First-principles data

## w-Al0.83Sc0.17N:Y with Y at 16.7% of cation sites, zero stress, one Al32Sc8Y8N48 SQS supercell, coherent switching path through the planar layered-hexagonal structure
r2SCAN+rVV10 results
remark: this method missed its lab check; real films switch at far lower fields
intrinsic coercive field from the path's steepest slope (forward): 18.2 MV/cm
intrinsic coercive field from the path's steepest slope (backward): 20.6 MV/cm

## bond scission in NH3* yielding NH2* + H* on hexagonal MoSi2(10-11) terminated by Si atoms
harmonic transition-state theory on rev-vdW-DF2 results
remark: this method missed its lab check on barriers
log10 of the forward rate constant in s⁻¹ (200 °C): 5.1
log10 of the forward rate constant in s⁻¹ (300 °C): 6.4
log10 of the forward rate constant in s⁻¹ (400 °C): 7.4
log10 of the backward rate constant in s⁻¹ (300 °C, per site at unit coverages): -0.4
log10 of the reaction probability per collision from the gas (300 °C): -2.0